DFT results

Calculations on the band of the C-C stretch of CH3 bonded to C (mixed with the C-C stretch of CH2 bonded to C and Si; one mode per cell) at the reacting site after the step O-H* + O-Si(nPr)Cl2* → (O)2Si(nPr)Cl* + HCl (earlier: Si(nPr)Cl3 binds at O-H and loses Cl as HCl) on a-SiO$_2$ surface at a coverage of 4.1 OH/nm² (1.5 nm² per periodic cell) with DFT (PBEsol) (remark: not checked against measurements; one small patch, and a learned potential made the glass; the product may have lower forms) yield an infrared intensity (per cell, field normal to the surface) of 0.6 km/mol.